{"formula": "gas-phase reaction SiF2 → SiF + F", "xc": "optB88-vdW//PBE0-D3(BJ)", "reaction enthalpy at 298 K [kJ/mol]": 650.2}
{"formula": "Ge1 Rh1 Ta1", "sg": "Pnma", "case": "crystal structure from r2SCAN, cell edges b, a, c in order of increasing length", "xc": "r2SCAN", "product ρλ of resistivity and mean free path (constant mean free path, along a) [×10⁻¹⁶ Ω m²]": 65.4, "product ρλ of resistivity and mean free path (constant mean free path, along b) [×10⁻¹⁶ Ω m²]": 54.6, "product ρλ of resistivity and mean free path (constant mean free path, along c) [×10⁻¹⁶ Ω m²]": 75.2, "product ρλ of resistivity and mean free path (constant mean free path, from the conductivity's mean over directions) [×10⁻¹⁶ Ω m²]": 64.0}
{"formula": "germanium-doped GaAs (F-43m) with a dopant concentration of 6.9×10²⁰ atoms/cm³ (3.12% of the gallium replaced)", "case": "neutral dopants in a periodic supercell, undoped r2SCAN lattice parameters", "xc": "r2SCAN", "remark": "rough, as the carriers share unlike valleys", "mean linear lattice strain if the cell were freed [%]": 0.194, "linear lattice strain per dopant density [Å³]": 2.83}
{"formula": "gallium monoarsenide", "sg": "F-43m", "case": "vacancy-type Frank partial dislocation, Burgers vector 1/3⟨111⟩, line along ⟨110⟩, fault plane (111), core structure: 5/7 ring, with every atom fourfold, dipole array with cores 17 Å apart", "xc": "r2SCAN", "remark": "not checked against measurements; the cell has little or no gap, so it may not be converged", "shortest Ga-As bond (at the Ga core) [Å]": 2.37, "longest Ga-As bond (at the Ga core) [Å]": 2.69, "shortest Ga-Ga bond (at the Ga core) [Å]": 2.53, "longest Ga-Ga bond (at the Ga core) [Å]": 2.57}
{"formula": "monoclinic gallium sesquioxide", "case": "complex of a N substitutional on O and a C substitutional on O (N_{O}–C_{O}), charge 0, spin 1/2, on the O site with 3 Ga at a mean 1.87 Å and the O site with 3 Ga at a mean 1.87 Å, about Cs symmetry, nucleus: Ga with 5 O at 1.94 to 2.10 Å and 1 N at 2.06 Å, 2.94 Å from the atom with the most spin", "xc": "r²SCAN on HSE06 geometries", "remark": "this charge is never the stable one; the isotropic part lacks core polarization; in a test radical the isotropic part was over 25% off the all-electron value", "isotropic ⁶⁹Ga hyperfine coupling a [MHz]": -23.7, "axial ⁶⁹Ga hyperfine coupling b (A∥ = a + 2b) [MHz]": -0.55}
{"formula": "thermal ALD of Rh on Rh(111) using CpRh(C2H4)2 followed by O2", "case": "doses: 10 Pa for 2 s then 100 Pa for 10 s, with 5 s purges", "xc": "a mean-field microkinetic model on rev-vdW-DF2 (worse than guessing on published processes)", "remark": "this model missed its lab check; the model has no sink for the precursor's carbon, so any that stays limits growth; no sign that the precursor is stable; rests on which adsorbates are assumed to crowd each other; the precursor may go on decomposing, so the real window may end far lower; the film may be impure", "highest temperature of the ALD window (scanned from 50 to 400 °C) [°C]": 400}
{"formula": "gaseous Ti(OEt)⁻", "case": "triplet, anion of: ethoxotitanium", "xc": "r²SCAN-D4//ωB97X-D3(BJ)", "remark": "the singlet is spin-contaminated, so the true gap is probably about twice this", "electronic energy of the singlet relative to the triplet [eV]": 0.38}
{"formula": "bare (0001) β-Si3N4", "case": "Si atom (in C3H8Si; bonded to 3 C, and to N of the surface) of reacted SiMe3Cl (split into C3H8Si (on N and Si), H (on N) and Cl (on Si)), coverage 0.67 × 10¹⁴ cm⁻²", "xc": "PBEsol ΔSCF on r²SCAN+rVV10 geometries", "remark": "its lab check passed, but had no case like this; the surface is metastable, as it has a lower form; other products may be lower", "core-level Si 2p3/2 binding energy (from the vacuum level of the adsorbate-free surface, calibrated to one measured line) [eV]": 106.13, "core-level Si 2p3/2 binding-energy shift (relative to the substrate's own line) [eV]": -0.59}